Computed values

| Formula | Symmetry | Case | Theory | Result |
|---|---|---|---|---|
| NbPtRu2 | P4/mmm, tetragonal | +3.38% shear deformation between [100] and [001] | WC | DOS within ~0.2 eV of EF 0.776 states/eV per atom; average vF 4.584 10⁵ m/s; energy relative to the unstrained structure 11.55 meV per atom; shear stress component 7.481 GPa |
| Si2Te | Cmcm, orthorhombic | - | LDA | DOS within ~0.2 eV of EF 0.170 states/eV per atom |